Calculations on triclinic MgMoO4 [P-1, no. 2] with DFT-r2SCAN yield a crystallographic density D_x of 2.87 g/cm3, an energy above the convex hull of competing phases of 26 meV per atom and an E_coh per atom of 5.58 eV per atom.
Calculations on trigonal Cd4LiMg2Te8Y [P-3m1, no. 164] with r2SCAN+rVV10 yield a crystallographic density D_x of 5.09 g/cm3 and an E_coh per atom of 3.05 eV per atom.
With DFT-r2SCAN, we obtain for monoclinic BPt8Si3 [Cm, no. 8] a crystallographic density D_x of 15.38 g/cm3, an energy above the convex hull of competing phases of 10 meV per atom, an E_coh per atom of 6.11 eV per atom and a density of states at the Fermi level of 0.28 per eV per atom.
Calculations on tetragonal BeNi2Zn [P4/mmm, no. 123] with DFT-r2SCAN yield a crystallographic density D_x of 7.86 g/cm3, an energy above the convex hull of competing phases of 10 meV per atom, an E_coh per atom of 3.98 eV per atom and a density of states at the Fermi level of 0.26 per eV per atom.
With r2SCAN+rVV10, we obtain for hexagonal GaGe6Li [P6_1, no. 169] a crystallographic density D_x of 4.85 g/cm3, an energy above the convex hull of competing phases of 60 meV per atom and an E_coh per atom of 3.69 eV per atom.
With DFT-r2SCAN, we obtain for orthorhombic Au3Ga5Sc2 [Cmc2_1, no. 36] a crystallographic density D_x of 9.57 g/cm3, an energy above the convex hull of competing phases of 4 meV per atom, an E_coh per atom of 3.81 eV per atom and a density of states at the Fermi level of 0.25 per eV per atom.
With r2SCAN+rVV10, we obtain for trigonal GaNaTe2 [P3m1, no. 156] a crystallographic density D_x of 4.63 g/cm3, an energy above the convex hull of competing phases of 197 meV per atom, an E_coh per atom of 2.80 eV per atom and a density of states at the Fermi level of 0.16 per eV per atom.
With r2SCAN+rVV10, we obtain for 2H-LiNbS2 a crystallographic density D_x of 4.34 g/cm3, an energy above the convex hull of competing phases of -66 meV per atom and an E_coh per atom of 5.16 eV per atom.
Calculations on LaNdO2(O2) [Cm] with DFT-r2SCAN yield a crystallographic density D_x of 6.39 g/cm3 and an energy above the convex hull of competing phases of 3 meV per atom.
With DFT-r2SCAN, we obtain for triclinic Al2MgO10Ti3 [P-1, no. 2] a crystallographic density D_x of 3.98 g/cm3, an energy above the convex hull of competing phases of 45 meV per atom and an E_coh per atom of 6.46 eV per atom.
With r2SCAN+rVV10, we obtain for monoclinic AlInNa2Te4 [Pc, no. 7] a crystallographic density D_x of 4.08 g/cm3 and an E_coh per atom of 3.08 eV per atom.
Calculations on tetragonal AsSc2Se [P4/mmm, no. 123] with DFT-r2SCAN yield a crystallographic density D_x of 4.97 g/cm3, an energy above the convex hull of competing phases of 18 meV per atom, an E_coh per atom of 5.11 eV per atom and a density of states at the Fermi level of 0.38 per eV per atom.
With r2SCAN+rVV10, we obtain for rhombohedral GaSeSi [R-3m, no. 166] a crystallographic density D_x of 4.22 g/cm3, an energy above the convex hull of competing phases of 4 meV per atom and an E_coh per atom of 3.96 eV per atom.
Calculations on Mn3Co3Ge2P [P-62m] with DFT-r2SCAN yield a crystallographic density D_x of 7.74 g/cm3, an energy above the convex hull of competing phases of 8 meV per atom, an E_coh per atom of 4.26 eV per atom and a density of states at the Fermi level of 0.37 per eV per atom.
Calculations on tetragonal AlLi2S4Y [I-42m, no. 121] with DFT-r2SCAN yield a crystallographic density D_x of 2.86 g/cm3 and an E_coh per atom of 4.51 eV per atom.
Calculations on cubic Be31O32Zn [P-43m, no. 215] with DFT-r2SCAN yield a crystallographic density D_x of 3.19 g/cm3, an energy above the convex hull of competing phases of 24 meV per atom and an E_coh per atom of 6.20 eV per atom.
With DFT-r2SCAN, we obtain for Tc5Si3 [P63/mcm] a crystallographic density D_x of 8.89 g/cm3, an energy above the convex hull of competing phases of 37 meV per atom, an E_coh per atom of 6.08 eV per atom and a density of states at the Fermi level of 0.68 per eV per atom. Measurements on Tc5Si3 (phase not stated) find a density of 8.968 g/cm³ (X-ray).
With DFT (LDA), we obtain for hexagonal MoS2 [P6_3/mmc, no. 194] a crystallographic density D_x of 5.21 g/cm3 and an energy above the convex hull of competing phases of -287 meV per atom. Experimentally, MoS2 (P63/mmc) has a density of 4.9 g/cm³ (2H).
Calculations on hexagonal Hf2N3Ta [P6_3/mmc, no. 194] with DFT-r2SCAN yield a crystallographic density D_x of 14.31 g/cm3, an energy above the convex hull of competing phases of 105 meV per atom, an E_coh per atom of 7.47 eV per atom and a density of states at the Fermi level of 0.19 per eV per atom.
Calculations on monoclinic Ba3P2S8 [P2_1/c, no. 14] with r2SCAN+rVV10 yield a crystallographic density D_x of 3.64 g/cm3, an energy above the convex hull of competing phases of -46 meV per atom and an E_coh per atom of 4.47 eV per atom.
Calculations on orthorhombic GeMg2Te4 [Pnma, no. 62] with DFT-r2SCAN yield a crystallographic density D_x of 4.87 g/cm3, an energy above the convex hull of competing phases of 23 meV per atom and an E_coh per atom of 2.94 eV per atom.
Calculations on ScAl4 [Cmmm] with DFT-r2SCAN yield a crystallographic density D_x of 3.00 g/cm3, an energy above the convex hull of competing phases of 35 meV per atom, an E_coh per atom of 4.03 eV per atom and a density of states at the Fermi level of 0.29 per eV per atom.
With r2SCAN+U, we obtain for monoclinic Au2GeNiO4 [P2/m, no. 10] a crystallographic density D_x of 10.26 g/cm3 and an energy above the convex hull of competing phases of 22 meV per atom.
Calculations on cubic La3OSn [Pm-3m, no. 221] with r2SCAN+rVV10 yield a crystallographic density D_x of 7.17 g/cm3, an energy above the convex hull of competing phases of -13 meV per atom, an E_coh per atom of 5.52 eV per atom and a density of states at the Fermi level of 0.89 per eV per atom.